First-principles data

When Mg4Sc6HfZr [I4/mmm] is calculated with DFT-LDA (remark: doubtful: it includes the strain energy of another functional's geometry), the mixing energy relative to Mg2Sc3Hf and Mg2Sc3Zr in the P4/mmm structure is 0.500 meV per atom.